We ran RPBE on a single Au atom adsorbed at the B step edge (triangular microfacet) of Co(0001) and found that its first-neighbor distance to Co at the foot of the step is 2.67 Å, its Bader charge at the step's foot is -0.42 e and its Hirshfeld local magnetic moment magnitude at the bottom of the step is 0.10 Bohr magnetons.